Simulation summary

a learned potential, Reuss's bound at 300 K, on a structure that the potential relaxed and DFT didn't predicts that LuMnRh2 intermetallic (Fm-3m) has a Reuss-averaged bulk modulus B_R at room temperature (ML potential) of 138.1 GPa.
r2SCAN gives TiAlB4 (titanium aluminum boride) (Immm) a magnetic moment of 0.00 μB/atom.
r2SCAN predicts that LiTlHgO3 (lithium thallium mercury oxide) (C2/m) has a density ρ of 9.57 g/cc, an E_hull (compound itself excluded from the hull) of 118 meV per atom and an E_coh of 3.00 eV/atom.
r2SCAN+D4 predicts that WS4 (tungsten sulfide) (C2) has a volume per atom of 21.0 Å^3/atom.
r2SCAN+rVV10 predicts that CoPtCu2Au7O2 (P3m1) has a volume per atom of 14.4 Å^3/atom.
HSE06 gives RbBF4 (F-43m) a calculated minimum direct band gap of 9.40 eV.
r2SCAN+rVV10 predicts that CaFeO2 (P-4m2) has a maximum magnetic moment on an individual atom of 3.23 μB, a net magnetization of 0.00 T and an energy gain of the FM state over the most stable alternative spin configuration of -75 meV per magnetic atom.
linear response in r2SCAN predicts that CuPH (P4/nmm) has an electron-phonon coupling constant λ (r2SCAN) of 0.36.
r2SCAN gives MgGe2 (magnesium germanide) (Cmcm) a formation energy from the elements of 0.11 eV/atom.
r2SCANh gives AgMoO2(AsO4) (Pca21) a volume per atom of 13.9 Å^3/atom.
r2SCAN+rVV10 predicts that beta-LiAsSe2 has a formation energy from the elements of -0.64 eV/atom.
r2SCAN+rVV10 gives LiAgBr2 (lithium silver bromide) (R-3m) a formation energy from the elements of -1.07 eV/atom.
HSE06 gives Ba2CdAs2 (Cmc21) a formation energy from the elements of -1.09 eV/atom.
r2SCAN, from the Fermi surface gives BaCu2Sb2 (barium copper antimonide) (I4/mmm) a ⟨ω_p⟩ of 3.70 eV.
r2SCAN gives Li2AuGa2 intermetallic (R-3m) a magnetic moment of 0.00 μB/atom.
r2SCAN gives CaPd3B (calcium palladium boride) (Pm-3m) a formation energy from the elements of -0.56 eV/atom.